DFT results

At the HSE06 hybrid DFT level, N on O's site in amorphous Ga-Zn oxide (Ga:Zn = 1:1) (at an O site originally bonded to Ga at 1.79 Å, Zn at 1.90 Å, Zn at 1.95 Å) (remark: a learned potential made the glass; not checked against measurements, and a related check on crystals missed; one site in one model) shows an energy of reaction of ½N2 with the oxygen vacancy of charge 0 to give a filled site of charge -1 (Fermi level at the bottom of the conduction band, negative if energetically favourable) of 0.08 eV and an energy of reaction of ½N2 with the oxygen vacancy of charge +2 to give a filled site of charge -1 (Fermi level at the bottom of the conduction band, negative if energetically favourable) of -1.74 eV. At the transition-state theory on r²SCAN+rVV10 level, the reaction Si-Si + H2 → Si-H + H-Si of one molecule with one Si-Si bond in a-Si:H supercell of composition H12Si108 (hydrogen atomic fraction 10%) (at one 2.36 Å bond picked as typical, with the attacked Si bonded to 4 Si, and the leaving Si to 4 Si at angles of 88°, 102° and 111° to the bond) (remark: not checked against measurements; a learned potential made the glass; other bonds change too; no tunnelling or back reaction) shows a log10 of the pre-exponential factor in s⁻¹ at 25 °C, including the zero-point contribution of 13.6, a log₁₀ of the elementary-step rate constant in s⁻¹ once the molecule has reached the bond, at 400 °C of 1.0, a log10 of the pre-exponential factor in s⁻¹ at 400 °C, including the zero-point contribution of 12.6, a log₁₀ of the elementary-step rate constant in s⁻¹ once the molecule has reached the bond, at 900 °C of 5.6 and a log10 of the pre-exponential factor in s⁻¹ at 900 °C, including the zero-point contribution of 12.3. At the PBEsol on HSE06 geometries level, Au on Si's site next to interstitial H in diamond cubic Si in Fd-3m (charge 0, spin 1, about Cs symmetry, nucleus: Si with 4 Si at 2.35 to 2.36 Å, 3.77 Å from the atom with the most spin, mean of 2 alike) (remark: the ground state is unsure; the isotropic part lacks core polarization) shows an isotropic hyperfine interaction with the ²⁹Si nucleus of -8.32 MHz and an anisotropic HF interaction constant b for ²⁹Si (defined by A∥ = a + 2b) of -2.06 MHz. At the r²SCAN+rVV10 level, oxygen-deficient Al-doped rutile TiO2 (2 Ti-site Al and 1 O vacancy in 16 f.u.) (lowest arrangement found, (001) film at +1% biaxial strain, space group Cm, the ideal rutile cell's axes a ≤ b) (remark: this method missed its lab check; the rutile cell can't hold a distortion that may lower it; functionals disagree on whether it's polar; the cell is polar, so this may be a frozen ferroelectric's response; r2SCAN+rVV10 missed a lab check of how strain shifts anatase's soft mode; undoped rutile TiO2 comes out much too soft) shows a frequency of the soft mode polarized along a of 66 cm-1, a polar soft-mode frequency ω_SM along b of 66 cm-1, a soft-mode wavenumber along c of 42 cm-1, a fractional soft-mode contribution to ε_ion along a of 0.54, a ratio of the soft-mode dielectric strength to the ionic permittivity along b of 0.54 and a fractional soft-mode contribution to ε_ion along c of 0.86. At the RPBE//r²SCAN+rVV10 level, the reaction RuCp2 → C10H9Ru* + H* (by C-H scission, on the surface's metal atoms; RuCp2 = bis(cyclopentadienyl)ruthenium) on Ru(0001), with a quarter layer of O in hcp hollows (2×2) (1.01 nm² cell) (remark: r2SCAN+rVV10 missed its lab check on barriers) shows a barrier height measured from the adsorbed state of 0.70 eV and a transition-state energy relative to the separated reactants of 1.13 eV. At the PBEsol ΔSCF on r²SCAN+rVV10 geometries level, a C atom (bonded to 2 H, N and C; one of 2 alike) of intact adsorbed trimethyl(pyrrolidino)silane on hydroxylated monoclinic HfO2(-111) surface (2.3 terminal OH/nm², 2.3 bridging OH/nm²) (coverage 0.76 per nm²) (remark: its lab check passed, but had no case like this) shows a C 1s core-level binding energy (CLBE, from the surface's pre-adsorption vacuum level, aligned to one measured peak) of 290.64 eV. At the r2SCAN meta-GGA level, P21/c Hf0.5Zr0.5O2 co-doped with 3.12% La and 3.12% Al on the cation sublattice, charge-compensated by vacancies on 1.56% of O sites (stress-free, one quasi-random Hf15Zr15LaAlO63 cell) (remark: not checked against measurements) shows a computed band gap (counting any defect levels) of 3.99 eV. At the r²SCAN+rVV10 level, the reaction N-H* + RuO4 → N-RuO3(OH)* on AlN(0001) with three NH2 and one NH3 per four surface Al atoms (1.00 nm² cell) (remark: this method missed its lab check on barriers; the polar slab has an unscreened field) shows a barrier height measured from the adsorbed state of 2.11 eV and a transition-state energy relative to the separated reactants of 1.62 eV. According to r²SCAN+rVV10, layered hexagonal GaN doped with 8.33 cat% In, held flat (stress-free, one quasi-random Ga44In4N48 cell) has an effective coordination number of gallium of 3.5, an average bond length of Ga of 1.938 angstrom, an effective coordination number of indium of 4.3, an average bond length of In of 2.141 angstrom, an effective coordination number of nitrogen of 3.4 and an average bond length of N of 1.947 angstrom. According to HSE06 hybrid DFT, interstitial H near the interface of Al2O3 on As-terminated In0.5Ga0.5As(001) (1.3 Å into the In0.5Ga0.5As from interface 2, the lower As-terminated (001) face of In0.5Ga0.5As against Al2O3, bonded to 1 As at charge +1, bonded to 1 As at charge -1) (remark: one site in one model; one charge is only metastable; not converged with the cell's size; a charge may be bound only by the small cell; this method missed its lab check) has an energy of the 0/-1 transition level relative to the valence-band edge of In0.5Ga0.5As of 0.59 eV, a (0/-1) charge transition level below the CBM of In0.5Ga0.5As of -0.07 eV, an E(0/-1) − E_V, with E_V of amorphous Al2O3 of 4.17 eV and an E_c − E(0/-1), amorphous Al2O3 of 1.26 eV. According to DD-PBE0, amorphous indium gallium zinc oxide (In:Ga:Zn = 2:1:2 in atomic ratio) with interstitial hydrogen (161-atom sample no. 7, Fermi level at the conduction band minimum, against ½H2) (remark: a learned potential made the glass; not checked against measurements; includes a lasting rearrangement of the glass) has a minimum formation energy across sites in the -1 charge state (O–H configuration with two electrons trapped nearby) of -0.57 eV. At the HSEsol level, the B–H complex (B_Si–H_i) in alpha-quartz SiO2 in P3221 (in its lowest form at each charge) (remark: not checked against measurements) shows a relaxation volume in charge state 0 of -5.8 Å3, a slope of the defect formation energy versus biaxial strain in the (001) plane (tensile positive) for charge state 0 of 21 meV/%, a strain derivative of the defect formation energy for uniaxial stress along [100] (tensile strain positive), charge state 0, minimum over defect orientations of -11 meV/% and a rate of change of the formation energy with uniaxial-stress tensile strain along [100], q = 0, highest value over orientations of 38 meV/%. According to HSE06 hybrid DFT, interstitial O near the interface of amorphous Al2O3 on amorphous InGaZnO4 (5.0 Å into the amorphous Al2O3 from interface 2, bonded to 2 Al + 1 O at charge 0, bonded to 3 Al at charge -2) (remark: one site in one model; this method missed its lab check) has an A_iso(17O) of the atom with the highest spin population, q = -1 of -71.4 MHz. According to ωB97X-D3(BJ), gaseous CHF2Cl⁻ (doublet, in loosely held pieces, anion of: chlorodifluoromethane) has a Hirshfeld spin density on each fluorine atom of 0.11 and a Hirshfeld spin population on the Cl atom of 0.01. According to ωB97M-V//ωB97X-D3(BJ), gaseous SiClBr2 (name: dibromochlorosilyl radical) has a Br 4p character of the orbital vacated on vertical ionization of 31 %, a Si 3p character of the orbital vacated on vertical ionization of 30 %, a Si 3s character of the orbital vacated on vertical ionization of 23 %, a Cl 3p character of the orbital vacated on vertical ionization of 12 %, an ionized-orbital character not attributable to occupied free-atom shells (vertical ionization) of 4 % and a r_rms (ionized orbital, vertical ionization) of 2.0 angstrom. At the harmonic transition-state theory on optB88-vdW//rev-vdW-DF2 level, the SiF2CH3* → SiFCH3* + F* step on the Si-terminated RhSi(011) slab (MnP prototype, axes b < a < c) (remark: the same calculation in rev-vdW-DF2 missed its lab check on barriers; the saddle has no imaginary mode on a rigid slab) shows a lg(k_fwd/s⁻¹) at 200 °C of 11.7, a lg(k_fwd/s⁻¹) at 300 °C of 11.8, a lg(k_fwd/s⁻¹) at 400 °C of 11.8 and a log10 of the reverse rate constant in s⁻¹ at 300 °C, per site at unit coverages of 7.7.